Simulation summary

hexagonal BeSe (beryllium selenide) (P63/mmc) by HSEsol => computed bandgap 1.1 eV; vs lab value: BeSe (F-43m): band gap 4.0 eV
trigonal Li3 Rh2 Zn4 (P-3m1), neutral V_Li defect by r2SCAN => net moment change per monovacancy (ΔM_vac) 0.00 Bohr magnetons
rhombohedral Ba3 S8 V2 (R-3m) by r2SCAN+rVV10 => magnetization M 0.0 μB per atom
perovskite strontium tantalum oxynitride (I4/mcm) by HSE06 => computed Eg (direct) 2.03 eV, calculated density 8.11 g/cm^3, E_compound − E_competing phases 49 meV/atom; vs lab value: optical gap 2.2 eV (perovskite, diffuse reflectance)
monoclinic copper germanium sulfide (Cc), Al_i defect by the study of a defect (r2SCAN, against HSE06's band edges) => E_f(defect) at EF = (EV + EC)/2 for the most favorable chemical potentials 3.60 eV, formation energy of the interstitial with the Fermi level at midgap, referenced to the pure element 1.28 eV
tetragonal NbON (niobium oxynitride) (I41md) by r2SCAN+rVV10 => magnetization M 0.0 μB per atom
orthorhombic Al2 Cu1 K1 Mg28 O32 (Cmmm), spin polarisation off by r2SCANh => formation energy per atom -2.9 eV atom⁻¹
tetragonal Ca1 La5 Se8 (I-4) by r2SCAN+rVV10 (remark: 62% if the elements aren't told apart) => Wulff area ratio A_{hkl}/A_total for the dominant form 31 %